First-principles data

MACE-MPA-0 (machine-learned potential) gives Sc₂PbZrO₆ in Pmn2₁, no. 31 (remark: without LO-TO splitting) a highest phonon wavenumber at q = 0 (without LO–TO splitting) of 601 cm^-1.
r²SCAN predicts that BaSrZr2O6 in Cmmm has a heat of formation of -3.6 eV atom⁻¹.
GGA-PBE gives BaSnHf₂O₆ in P4/mmm, no. 123 a volume per atom of 15 Å³ per atom.
PET-OMat-S+D3(BJ) (machine-learned potential) gives AuAlSe2 in Pmn21 (+1.2% uniaxial strain along [100]) a volume per atom of 23 Å³ per atom.